Simulation summary

thermal ALD of CuAl2 on Al-terminated θ-CuAl2(001) from Cu(dmap)2, then Al(CH3)3, doses: 10 Pa for 2 s then 100 Pa for 10 s, with 5 s purges, dmap: 1-dimethylamino-2-propoxide by a mean-field microkinetic model on optB88-vdW//rev-vdW-DF2 (worse than guessing on published processes) (remark: this model missed its lab check; the precursor already loosens a ligand as it lands; the model has no sink for the precursor's carbon, so any that stays limits growth; saturation is unsure, as dense layers rebuild the surface; the cycles deposit an excess of the co-reactant's metal, with solid Al2O3 favoured; the co-reactant alone keeps depositing its own metal) -> net GPC (Al, 400 °C) 2.8 atoms/nm²